Computed values

monoclinic Mn$_{3}$Cl$_{7}$F (Cm)
functional: r²SCAN+U+rVV10
Mn 3d PDOS per atom integrated over occupied states: 5.1
occupied Mn 3d band center relative to the Fermi level: -3.76 eV
Cl 3p PDOS per atom integrated over occupied states: 5.5
occupied Cl 3p band center relative to the Fermi level: -2.71 eV
F 2p PDOS per atom integrated over occupied states: 5.7
occupied F 2p band center relative to the Fermi level: -4.58 eV